Simulation summary

Task: estimate the r2SCAN meta-GGA result for Y2Mo4O15 in P21/c.
Answer: rms displacement at 298 K (O, a) 0.120 Å, rms displacement at 298 K (O, b) 0.130 Å and rms displacement at 298 K (O, c) 0.131 Å

Q: What does r2SCAN meta-GGA give for double perovskite HoO6RuSr2?
A: The rms displacement at 298 K (Ru, a) is 0.053 Å, the rms displacement at 298 K (Ru, b) is 0.053 Å, the rms displacement at 298 K (Ru, c) is 0.053 Å, the rms displacement at 298 K (O, a) is 0.087 Å, the rms displacement at 298 K (O, b) is 0.091 Å and the rms displacement at 298 K (O, c) is 0.089 Å.

Task: estimate the r2SCAN meta-GGA result for rhombohedral InO6SbZn2 in R3.
Answer: rms displacement at 298 K (Zn, c) 0.099 Å, rms displacement at 298 K (Zn, perpendicular to c) 0.075 Å, rms displacement at 298 K (In, c) 0.068 Å, rms displacement at 298 K (In, perpendicular to c) 0.062 Å, rms displacement at 298 K (Sb, c) 0.058 Å and rms displacement at 298 K (Sb, perpendicular to c) 0.055 Å

Task: estimate the r2SCAN+U result for monoclinic B2BaMnO5 in P21/c.
Answer: rms displacement at 298 K (B, a) 0.086 Å, rms displacement at 298 K (B, b) 0.080 Å, rms displacement at 298 K (B, c) 0.094 Å, rms displacement at 298 K (O, a) 0.102 Å, rms displacement at 298 K (O, b) 0.092 Å and rms displacement at 298 K (O, c) 0.111 Å

Task: estimate the r2SCAN+U result for monoclinic barium iron titanium oxide Ba2Fe2Ti4O13 in C2/m.
Answer: rms displacement at 298 K (Ba, a) 0.092 Å, rms displacement at 298 K (Ba, b) 0.073 Å, rms displacement at 298 K (Ba, c) 0.105 Å, rms displacement at 298 K (Fe, a) 0.070 Å, rms displacement at 298 K (Fe, b) 0.061 Å and rms displacement at 298 K (Fe, c) 0.073 Å

Q: What does r2SCAN+U give for SrCo3(CO3)4 in R3?
A: The rms displacement at 298 K (O, c) is 0.128 Å and the rms displacement at 298 K (O, perpendicular to c) is 0.104 Å.

Task: estimate the r2SCAN meta-GGA result for orthorhombic B4InO7 in Pmn21.
Answer: rms displacement at 298 K (In, a) 0.081 Å, rms displacement at 298 K (In, b) 0.100 Å, rms displacement at 298 K (In, c) 0.084 Å, rms displacement at 298 K (B, a) 0.059 Å, rms displacement at 298 K (B, b) 0.061 Å and rms displacement at 298 K (B, c) 0.059 Å

Q: What does r2SCAN meta-GGA give for orthorhombic silver chromium tin selenide AgCrSnSe4 in Imma?
A: The rms displacement at 298 K (Ag, a) is 0.140 Å, the rms displacement at 298 K (Ag, b) is 0.117 Å, the rms displacement at 298 K (Ag, c) is 0.129 Å, the rms displacement at 298 K (Cr, a) is 0.089 Å, the rms displacement at 298 K (Cr, b) is 0.090 Å and the rms displacement at 298 K (Cr, c) is 0.090 Å.

Task: estimate the r2SCAN meta-GGA result for α-lithium orthoborate.
Answer: rms displacement at 298 K (O, a) 0.098 Å, rms displacement at 298 K (O, b) 0.085 Å and rms displacement at 298 K (O, c) 0.084 Å

Q: What does r2SCAN+U give for orthorhombic ClMn2O4P in Pna21?
A: The rms displacement at 298 K (O, a) is 0.111 Å, the rms displacement at 298 K (O, b) is 0.116 Å, the rms displacement at 298 K (O, c) is 0.095 Å, the rms displacement at 298 K (Cl, a) is 0.114 Å, the rms displacement at 298 K (Cl, b) is 0.113 Å and the rms displacement at 298 K (Cl, c) is 0.149 Å.

Q: What does r2SCAN meta-GGA give for trigonal bismuth platinum aluminum oxide BiPtAlO6 in P-31c?
A: The rms displacement at 298 K (Bi, c) is 0.051 Å, the rms displacement at 298 K (Bi, perpendicular to c) is 0.053 Å, the rms displacement at 298 K (Pt, c) is 0.052 Å, the rms displacement at 298 K (Pt, perpendicular to c) is 0.045 Å, the rms displacement at 298 K (Al, c) is 0.068 Å and the rms displacement at 298 K (Al, perpendicular to c) is 0.057 Å.

Task: estimate the r2SCAN meta-GGA result for Cu2BS3 in Cc.
Answer: rms displacement at 298 K (Cu, a) 0.102 Å, rms displacement at 298 K (Cu, b) 0.094 Å, rms displacement at 298 K (Cu, c) 0.099 Å, rms displacement at 298 K (B, a) 0.082 Å, rms displacement at 298 K (B, b) 0.081 Å and rms displacement at 298 K (B, c) 0.085 Å

Task: estimate the r2SCAN meta-GGA result for triclinic CuO7Rb4Si2 in P-1.
Answer: rms displacement at 298 K (Si, a) 0.102 Å, rms displacement at 298 K (Si, b) 0.106 Å, rms displacement at 298 K (Si, c) 0.105 Å, rms displacement at 298 K (O, a) 0.137 Å, rms displacement at 298 K (O, b) 0.139 Å and rms displacement at 298 K (O, c) 0.141 Å

Q: What does r2SCAN meta-GGA give for rhombohedral B6CdHfO18Sr6 in R-3?
A: The rms displacement at 298 K (B, c) is 0.081 Å, the rms displacement at 298 K (B, perpendicular to c) is 0.082 Å, the rms displacement at 298 K (O, c) is 0.093 Å and the rms displacement at 298 K (O, perpendicular to c) is 0.100 Å.

Task: estimate the r2SCAN meta-GGA result for EuCO3 in Pnma.
Answer: rms displacement at 298 K (Eu, a) 0.096 Å, rms displacement at 298 K (Eu, b) 0.086 Å, rms displacement at 298 K (Eu, c) 0.088 Å, rms displacement at 298 K (C, a) 0.088 Å, rms displacement at 298 K (C, b) 0.084 Å and rms displacement at 298 K (C, c) 0.091 Å

Task: estimate the r2SCAN+rVV10 result for hexagonal potassium tin antimonide KSnSb in P63mc.
Answer: rms displacement at 298 K (K, c) 0.160 Å, rms displacement at 298 K (K, perpendicular to c) 0.173 Å, rms displacement at 298 K (Sn, c) 0.136 Å, rms displacement at 298 K (Sn, perpendicular to c) 0.142 Å, rms displacement at 298 K (Sb, c) 0.146 Å and rms displacement at 298 K (Sb, perpendicular to c) 0.135 Å